Computed values

Q: What does BEEF-vdW give for MnAlPb [I4mm] (remark: doubtful: it relaxed to a cell whose proportions differ from the given one's by over 8%)?
A: The net magnetization is 1.18 Bohr magnetons per atom.

Task: estimate the DFT-r2SCAN result for tetragonal K$_2$TeI$_4$ [I4/mmm].
Answer: formation energy -1.15 eV per atom

Task: estimate the PBEsol+SOC result for rhombohedral Ca$_2$Co$_3$Au [R$\bar{3}$m] (ε$_{biax}$ = -2% in the (10$\bar{1}$0) plane).
Answer: net magnetization 0.61 Bohr magnetons per atom

Q: What does vdW-DF-cx give for tetragonal WMoGeSi$_3$ [P4/mmm]?
A: The formation energy is -0.36 eV per atom.